Simulation summary

| crystal | system | method | remark | q(EF = E_VBM), 4H-SiC [e] | equilibrium defect charge with EF aligned to the bottom of the conduction band of 4H-SiC [e] |
|---|---|---|---|---|---|
| C interstitial at SiO2/4H-SiC interfaces on the two polar faces | 6.1 Å into the 4H-SiC from interface 2, the C face, (000-1), of 4H-SiC against SiO2, bonded to 1 C + 2 Si at charge +2, bonded to 4 Si at charge -2 | HISS | one site in one model; shallow levels aren't counted; a lower state of another sort isn't counted; the defect moves or rebonds away from this site | 2 | -2 |